First-principles data

C₈H₅MnO₃ (P2₁/c) by r²SCAN+rVV10 -> theoretical Eg (direct) 3.93 eV
Rb₃GdBr₂Cl₄ (C2) by r²SCAN+rVV10 -> site-projected magnetic moment of Gd 6.95 Bohr magnetons
Mg(BF₄)₃ (P6₃/m) by r²SCAN+rVV10 -> B 2p electron count per atom (filled states) 0.8, B 2p-band center vs. EF (occupied states) -4.67 eV, F 2p electron count per atom (filled states) 5.5, F 2p-band center vs. EF (occupied states) -2.41 eV
RbNiPaSe₃ (Cmcm) by r²SCAN+rVV10 -> Rb 4p electron count per atom (filled states) 6.0, centroid of the occupied Rb 4p PDOS (E_VBM = 0) -11.68 eV, Ni 3d electron count per atom (filled states) 8.9, centroid of the occupied Ni 3d PDOS (E_VBM = 0) -1.18 eV, Pa 6d electron count per atom (filled states) 2.9, Pa 5f electron count per atom (filled states) 1.7
C₁₃H₁₅ClO₇ (P1) by r²SCAN+rVV10 -> conduction-band effective mass at 10° from [11̄0] 1.4 m_0, conduction-band effective mass at 4° from [110] 3.6 m_0
VOs (Pm3̄m) by r2SCAN -> Curie temp. 521 K, magnetic transition temperature from mean-field theory (MFT) 591 K, Weiss temperature 591 K, magnon bandwidth W 819 meV
Pd₇InAs₂Te₂ (I4/mmm) by r2SCAN -> Te 5p electron count per atom (filled states) 4.1, Te 5p-band center vs. EF (occupied states) -3.35 eV
Hf₂Ti₂N₃ (C2/m) by r2SCAN -> ⟨V_Bader⟩(Hf) 13.3 Å^3, ⟨V_Bader⟩(Ti) 11.1 Å^3, ⟨V_Bader⟩(N) 11.7 Å^3
PbBe₂(PO₄)₂ (P2₁/c) by r2SCAN -> O 2p electron count per atom (filled states) 5.0, centroid of the occupied O 2p PDOS (E_VBM = 0) -2.84 eV
Rb4CuGe2O7 (P-1) by r²SCAN+U -> formation energy from the elements -1.79 eV/atom
Ti₂WGa (P4/mmm) by r2SCAN -> interband ε2 at 3 eV 19, interband ε2 at 5 eV 15
Hf₄Ru₅In (P4/mmm) by r2SCAN -> unscreened plasma frequency 3.93 eV, square root of the mean-square Fermi velocity 7.10 ×10⁵ m/s, resistivity–mean free path product (ρλ) 23.8 ×10⁻¹⁶ Ω m², lowest free-carrier plasma energy 3.12 eV, ħω_p (max) 4.28 eV, resistivity scaling figure of merit ρλ for the best axis 20.6 ×10⁻¹⁶ Ω m²
La₆RhGe₂S₁₄ (P1) by r2SCAN -> site-projected magnetic moment of Rh 0.65 Bohr magnetons
CaCoIn6 (P4/mmm) by r2SCAN -> B0 53 GPa
Na₄MgGe₂Se₆ (C2) by r2SCAN -> dE_g/dP 18.5 meV/GPa, theoretical derivative of the band gap with respect to ln V -0.55 eV, theoretical hydrostatic deformation potential of the lowest direct gap (dE/d ln V) -0.62 eV, B 30.0 GPa
CsGaCr₂O₈ (C2/m) by HSE06 -> theoretical Eg (direct) 3.96 eV, theoretical Eg^SOC 3.78 eV
CuNbO₃F (P1̄) by r²SCAN shifted to the HSE06 gap -> photon energy hν at the 1 per micron onset of direct absorption 4.20 eV, theoretical blueshift of the absorption onset from the bandgap 0.18 eV, photon energy hν at the 10 per micron onset of direct absorption 4.30 eV, absorption coefficient at 589 nm from direct transitions 0.00 per μm, limiting efficiency of a 0.5-micrometre-thick solar cell based on the direct absorption spectrum 0.0 %
C₁₂H₁₀Cl₂HgN₂O₄ (P1̄) by r²SCAN+rVV10 -> C24 -7.1 GPa, C25 2.9 GPa, C26 -5.9 GPa, C34 -9.2 GPa, C35 6.0 GPa, C36 -7.6 GPa
LaZn9Al2 (I41/amd) by r2SCAN -> volume 16.2 Å³ per atom
Ti₃Co₄Ge₂Si₂ (Immm) by r2SCAN -> mean Bader charge on titanium atoms 1.43 e, mean Bader charge on cobalt atoms -0.56 e, mean Bader charge on germanium atoms -0.97 e, mean Bader charge on silicon atoms -0.06 e
Ba₂EuV₂O₈ (R3̄m) by HSE06 -> theoretical electronic band gap 1.92 eV
Pt₂VGe (Pmma) by r2SCAN -> C44 57.2 GPa, C55 88.9 GPa, C66 66.5 GPa
La₃Cu₂Ge₃ (Cmcm) by r2SCAN -> ⟨V_Bader⟩(La) 23.7 Å^3, ⟨V_Bader⟩(Cu) 18.2 Å^3, ⟨V_Bader⟩(Ge) 26.3 Å^3
GdWN₃ (P2₁/m) by r2SCAN -> G 56.1 GPa, elastic modulus 148 GPa, Poisson's ratio 0.32, density ρ 8.05 g/cm3, B 131 GPa, universal anisotropy index A^U 0.75